First-principles data

| Formula | Symmetry | Functional | Result |
|---|---|---|---|
| Na2Ge3P3 | C2/m | r2SCAN shifted to the HSE06 gap | index of refraction at 589 nm for light polarized 40° from the c-axis 3.23; real part of the refractive index at 589 nm with the electric field 43° off the a axis 3.41; refractive index nb at 589 nm 3.45 |
| CaCoNpO6 | P-31c | r2SCAN+U shifted to the HSE06 gap | index of refraction at 589 nm for light polarized perpendicular to the c-axis 2.40; c-axis refractive index at 589 nm 2.14 |